First-principles data

Q: What does r2SCAN+rVV10 give for Ag5Te6 (C2/m, #12)?
A: The ΔHf is 0.04 eV per atom.